## clean, distorted cubic TaN(100) surface, surface Ta atom (bonded to 4 N, and to N of the adsorbate; 0.5 Å below the adsorbate-free surface's top heavy atom) beside intact adsorbed HfCp(NMe2)3, coverage 0.65 per nm²
r²SCAN on r²SCAN+rVV10 geometries results
remark: the thin slab distorts; the surface is metastable, as it has a lower form; a bond of the surface opens
Q_Bader of Ta (ground state): 1.49 e
final-state Bader charge of Ta, including the core-hole charge: 0.92 e

## B + Hg system (two neutral atoms in free space), lowest electronic state found, relative to the separate atoms
scalar-relativistic PBE0 results
remark: not checked against measurements
V(r = 0.5 Å): 655.7 eV
V(r = 0.6 Å): 378.4 eV
V(r = 0.7 Å): 222.4 eV
V(r = 0.8 Å): 132.5 eV
V(r = 0.9 Å): 80.89 eV
V(r = 1 Å): 50.54 eV